Computed values

PW91 run on ordered Hf0.25Zr0.75O2 (space group P-4m2, tetragonal) finished: mean electron mass = 0.87 electron masses
MACE-MPA-0 (machine-learned potential) run on SrAgAs (space group P6_3/mmc, hexagonal), ε_[1-100] = -2.4%, uniaxial finished: lowest optical phonon at the zone centre (negative if imaginary) = 59.24 cm⁻¹
DFT (PBE) run on FeCoAl2 (space group Pmc2_1, orthorhombic) finished: density of states within about 0.2 eV of the Fermi level = 0.840 states/eV per atom, spin polarisation near the Fermi level = -52.31 %, largest spin moment on one atom = 1.972 μB
DFT (r2SCAN) run on aluminum monosulfide (AlS) (space group I4/mcm, tetragonal), external pressure of 2 GPa finished: volume = 20 Å³ per atom
PBE0@PBE run on molybdenum disulfide (MoS2), two-dimensional (2D) nanosheet finished: electron affinity = 3.4 eV
DFT (PBEsol) run on MnFe2Ir4Ni5 (space group Pmmm, orthorhombic), keeping the MnFe2Co4Ni5 lattice finished: density of states within about 0.4 eV of the Fermi level = 1.207 states/eV per atom, spin polarisation near the Fermi level = 1.98 %, largest spin moment on one atom = 2.164 μB
PET-OMat-S (machine-learned potential) run on ordered Mn3Sn0.5Ge0.5C (space group P4/mmm, tetragonal) finished: shear modulus (Hill average) = 66.18 GPa, Young's modulus (Hill average) = 165.0 GPa, elastic constant C11 = 254.4 GPa, elastic constant C12 = 58.85 GPa, elastic constant C13 = 35.57 GPa, elastic constant C33 = 215.7 GPa
DFT (PBE) run on Hf3WC4 (space group R-3m, rhombohedral), (11-20)-plane biaxial strain: -1.2% finished: lattice constant c = 31.27 Å, density = 13.59 g/cm³, mean distance to the nearest neighbour = 2.245 Å, shortest distance from C to its first shell of neighbours = 2.196 Å, longest distance from C to its first shell of neighbours = 2.304 Å, strain normal to the (11-20) plane = 0.664 %
DFT (r2SCAN) run on GaAl6P7 (space group Cm, monoclinic), (010)-plane biaxial strain: -2% finished: computed smallest direct gap = 1.960 eV
DFT (LDA) run on BaAg2TiSe4 (space group I222, orthorhombic) finished: computed band gap = 0.0 eV
rigid-ion Morse (force field) run on ordered Mg0.75Zn0.25O (space group P4/mmm, tetragonal) finished: elastic constant C44 = 109.3 GPa, Poisson's ratio (Hill average) = 0.251, longitudinal speed of sound in a polycrystal = 8.347 km/s, transverse speed of sound in a polycrystal = 4.816 km/s, elastic Debye temperature = 754.0 K
DFT (PBEsol) run on Fe3CoNi2 (space group C2/m, monoclinic), ε_[001] = +2%, uniaxial finished: density of states within about 0.2 eV of the Fermi level = 0.931 states/eV per atom, spin polarisation near the Fermi level = -56.52 %, largest spin moment on one atom = 2.608 μB